We ran PET-MAD (a learned potential) on a Σ5(310) grain boundary in Cu with C in hole 1 and C in hole 3 and C for its roomy atom, in a 3-fold cell and found that its average segregation energy per defect is -0.855 eV, its grain boundary energy is 0.271 J/m^2 and its excess volume ΔV/A is 0.680 Å.